First-principles data

At the GGA-PBE level, Pd incorporated on the Co sublattice in C15 TiCo$_{2}$ (1 in every 16 substituted) shows a near-Fermi-level density of states (DOS, window half-width ≈ 0.4 eV) of 1.395 states/eV per atom. At the r²SCAN level, Zn incorporated on the Co sublattice (next to 8 Co and 4 Ir) in Ir-Co compound IrCo$_{3}$ (space group #65) (16.7% Zn substitution) shows a near-Fermi-level density of states (DOS, window half-width ≈ 0.4 eV) of 0.986 states/eV per atom, a spin polarization near the Fermi level of -57.08 %, a total magnetization of the cell of 10.52 Bohr magnetons and a maximum site-projected spin moment of 2.017 Bohr magnetons. According to DFT-LDA, a neutral S antisite on the Ta site (next to 6 S) in WTaS$_{3}$Se (space group #156) (36-site supercell) has a near-Fermi-level density of states (DOS, window half-width ≈ 0.4 eV) of 0.282 states/eV per atom. At the LAK level, C incorporated on the N sublattice (site 2 of 6) in TaVN$_{2}$ (tantalum vanadium nitride) (space group #8) (8.33% C substitution) shows a near-Fermi-level density of states (DOS, window half-width ≈ 0.4 eV) of 0.165 states/eV per atom. According to r²SCAN, Sb substituting for Te in HfZrSe2Te2 (space group P2/m) (25% Sb) has a near-Fermi-level density of states (DOS, window half-width ≈ 0.4 eV) of 0.271 states/eV per atom. According to GGA-PBEsol, LaYCo4Au4As4 (space group Pm) has a near-Fermi-level density of states (DOS, window half-width ≈ 0.4 eV) of 0.764 states/eV per atom, a spin polarization near the Fermi level of -15.09 % and a maximum site-projected spin moment of 0.488 Bohr magnetons. At the r²SCAN level, an atomically thin sheet of NbS$_{2}$ (niobium sulfide) shows a near-Fermi-level density of states (DOS, window half-width ≈ 0.4 eV) of 0.686 states/eV per atom and a highest Γ-point phonon frequency of the simulation cell of 387.0 1/cm. According to GGA-PBE, a neutral Al vacancy in GaAlNAs (space group #160) (28-site supercell) has a near-Fermi-level density of states (DOS, window half-width ≈ 0.4 eV) of 0.148 states/eV per atom. At the GGA-PBEsol level, WReO$_{6}$ (tungsten rhenium oxide) (space group #123) (remark: doubtful) shows a near-Fermi-level density of states (DOS, window half-width ≈ 0.4 eV) of 0.167 states/eV per atom. According to GGA-PBEsol, the Mo-Ir-Au compound Mo$_{6}$IrAu (space group #200) (remark: doubtful: the average over energy may be far from the value at the Fermi level itself, and can even change the other way) has a near-Fermi-level density of states (DOS, window half-width ≈ 0.4 eV) of 1.035 states/eV per atom. According to rev-vdW-DF2, Bi incorporated on the Sn sublattice in Sn$_{2}$GeSe$_{6}$ (space group #164) (1 in every 8 substituted) has a near-Fermi-level density of states (DOS, window half-width ≈ 0.4 eV) of 0.374 states/eV per atom. At the GGA-PBEsol level, Fe incorporated on the Mo sublattice in a sheet of TaMoS$_{4}$ (tantalum molybdenum sulfide) (25% Fe substitution) (remark: doubtful) shows a near-Fermi-level density of states (DOS, window half-width ≈ 0.4 eV) of 0.281 states/eV per atom. According to GGA-PBE, Ga substituting for Si in Ca2Mg3Si (space group R-3m) (1 in 4) has a near-Fermi-level density of states (DOS, window half-width ≈ 0.4 eV) of 0.627 states/eV per atom. At the r²SCAN level, rocksalt LuBi (space group #225) shows a near-Fermi-level density of states (DOS, window half-width ≈ 0.4 eV) of 0.125 states/eV per atom. At the GGA-PBE level, CaN$_{2}$ (calcium nitride) (space group #139) shows a near-Fermi-level density of states (DOS, window half-width ≈ 0.4 eV) of 0.473 states/eV per atom. According to GGA-PBEsol, S incorporated on the Se sublattice (next to 6 W) in TiWBSe (space group #187) (1 in every 8 substituted) has a near-Fermi-level density of states (DOS, window half-width ≈ 0.4 eV) of 0.398 states/eV per atom.